Computed values

r²SCAN predicts that Au4Ga2Bi3 (C2/m) has a field gradient Vzz (Ga) of -2.71 ×10²¹ V/m², a field gradient's asymmetry (Ga) of 0.12, a quadrupole coupling size (Ga) of 11.2 MHz and a highest NQR line (Ga) of 5.62 MHz.